DFT results

Calculations on Nb6Ni16Ge3As4 (space group I4/mmm) with r²SCAN yield a bulk modulus of 217 GPa.

Calculations on AgCuHgSnS4 (space group I-4, #82) with r²SCAN yield a bulk modulus of 64 GPa.

Calculations on KMn4Se8 (space group R-3m) with r²SCAN yield a bulk modulus of 40 GPa.

With r²SCAN, we obtain for LiMg2Ni3Al2 (space group P4/mmm) a bulk modulus of 63 GPa.

With r²SCAN, we obtain for HfTaSi (space group Pnma) a bulk modulus of 179 GPa.

With r²SCAN, we obtain for LaHfN2 (space group R-3m, #166) a bulk modulus of 195 GPa.

With r²SCAN, we obtain for Nb7C6 (space group R-3, #148) a bulk modulus of 251 GPa.

Calculations on YPtSbO6 (space group P-31c, #163) with r²SCAN yield a bulk modulus of 165 GPa.

With r²SCAN, we obtain for Ti5C4O2 (space group P-3m1) a bulk modulus of 116 GPa.

Calculations on CrNb2AsTe3 (space group P2_1/m, #11) with r²SCAN yield a bulk modulus of 59 GPa.

With r²SCAN, we obtain for PaNi5 (space group F-43m) a bulk modulus of 194 GPa.

Calculations on Ti3Ir2AlB4 (space group P6_3/mmc, #194) with r²SCAN yield a bulk modulus of 238 GPa.